Calculations on C10H15N3O8 in P1 with r²SCAN+rVV10 yield a heat of formation of -0.58 eV/atom.

With r²SCAN shifted to the HSE06 gap, we obtain for AgGe2AsS6 in C2/c a theoretical offset of the absorption onset above the band gap of 0.31 eV, an absorption threshold for vertical transitions at α = 10 μm⁻¹ of 2.60 eV, a direct optical absorption coefficient α at λ = 589 nm of 0.00 per μm and an ideal PCE at 0.5 μm absorber thickness (direct transitions only) of 14.3 %.

With r²SCAN+rVV10, we obtain for Y6CrBi2 in P-62m an Y–Cr nearest-neighbor distance of 2.96 Å and an Y–Bi nearest-neighbor distance of 3.23 Å.

Calculations on CaCr2(P2O7)2 in P1 with r²SCAN+U shifted to the HSE06 gap yield a refractive index at 589 nm at 49° to the c axis of 1.72, a principal refractive index at 589 nm (50° from a) of 1.74 and an index of refraction at 26° to the b-axis for a wavelength of 589 nm of 1.75.

With r²SCAN+rVV10, we obtain for Y4PI5 in C2/m an Y–P nearest-neighbor distance of 2.63 Å and an Y–I nearest-neighbor distance of 3.07 Å.

Calculations on MgGeB2O6 in C2/c with r2SCAN yield a mean net atomic charge of Mg from Bader analysis of 1.76 e, a mean net atomic charge of Ge from Bader analysis of 2.54 e, a mean net atomic charge of B from Bader analysis of 2.43 e and a mean net atomic charge of O from Bader analysis of -1.53 e.

With r2SCAN, we obtain for Sr8PdRh3O16 in I-4 a magnetic moment of 0.11 μB per atom.

With r2SCAN, we obtain for Ti2CrCo in P4/mmm a mean interband ε″ (800–2500 nm) of 27.

With HSE06, we obtain for Na2Mg2FeH8 in Pbam a theoretical minimum direct band gap of 4.03 eV and a theoretical band gap including spin-orbit coupling of 4.02 eV.

With r2SCAN, we obtain for Pd4CuZn5 in P4/mmm an avg. Bader vol. (Pd) of 16.6 Å^3, an avg. Bader vol. (Cu) of 12.8 Å^3 and an avg. Bader vol. (Zn) of 11.4 Å^3.

With r2SCAN, we obtain for Sc3Pt2Si4 in C2/m an absorption cross section per unit volume of a small sphere in water from 400 to 700 nm of 16 μm²/μm³ and an absorption cross section per unit volume of a small sphere in water from 700 to 1350 nm of 5.1 μm²/μm³.

With r2SCAN, we obtain for HfNiIrPt in Pmmm an absorption cross section per unit volume of a small sphere in water from 400 to 700 nm of 7.3 μm²/μm³ and an absorption cross section per unit volume of a small sphere in water from 700 to 1350 nm of 3.5 μm²/μm³.